Task: estimate the PBE result for BaNi2Ge2 (space group I4/mmm, tetragonal).
Answer: volume 20.6 Å^3/atom

Task: estimate the r²SCAN result for delafossite CuGaO2 (space group R-3m).
Answer: formation energy -1.51 eV per atom

Q: What does r²SCAN give for B2 TiBe?
A: The volume is 12.6 Å^3/atom.

Q: What does r2SCAN+rVV10 give for YWTc2(100) surface (space group Fm-3m, cubic)?
A: The surface energy per unit area is 2.45 J m⁻².

Q: What does r²SCAN give for delafossite CuCoO2 (space group R-3m, rhombohedral)?
A: The mass density is 6.56 g/cm3, the decomposition energy ΔEd (compound minus competing phases) is -57 meV per atom and the cohesive energy of the solid is 4.69 eV per atom.

Task: estimate the r2SCAN+rVV10 result for Cs2Ag2IBr3 (space group P-4m2).
Answer: volume 35.3 Å^3/atom

Task: estimate the PBEsol result for Si: silicon with 2 Cu and 1 H added, and 1 Si removed, in charge state +1, structure f951ed.
Answer: relative energy (starting structure = 0) -1.44 eV

Q: What does r²SCAN give for BaTh2Au2(001) surface (space group I4/mmm, tetragonal)?
A: The surface energy per unit area is 0.71 J m⁻².

Task: estimate the r²SCAN result for dimagnesium stannide(11-20) surface (space group P-62m, hexagonal).
Answer: surface energy per unit area 0.67 J m⁻²

Q: What does r2SCAN+rVV10 give for ordered CdTe0.75Se0.25 (space group Pmm2, orthorhombic)?
A: The magnetization M is 0.00 Bohr magnetons per atom.

Experimentally, Ta2Si (I4/mcm) has a density of 13.5 g/cm³ (C16).
Q: What does r2SCAN+rVV10 give for Ta2Si (space group I4/mcm)?
A: The mass density is 13.57 g/cm3, the decomposition energy ΔEd (compound minus competing phases) is -5 meV per atom, the cohesive energy of the solid is 7.79 eV per atom and the total DOS at the Fermi energy is 0.47 per eV per atom.

Experiment gives SnS2 (CdI2 type, P-3m1) a band gap of 2.21 eV (single crystal, 300 K, indirect, allowed transitions, optical absorption).
Task: estimate the HSE06+D3 result for SnS2 (space group P42/nmc).
Answer: calculated energy band gap 2.09 eV